With scalar-relativistic r2SCAN, we obtain for the helium–nitrogen neutral-atom pair in isolation (different orbitals for different spins, lowest state found) a mean-square total spin ⟨S²⟩ at a distance of 0.05 Å of 0.75, a mean-square total spin ⟨S²⟩ at a distance of 0.07 Å of 0.75, a mean-square total spin ⟨S²⟩ at a distance of 0.1 Å of 0.75, a mean-square total spin ⟨S²⟩ at a distance of 0.125 Å of 0.75, a mean-square total spin ⟨S²⟩ at a distance of 0.15 Å of 0.75 and a mean-square total spin ⟨S²⟩ at a distance of 0.2 Å of 0.75.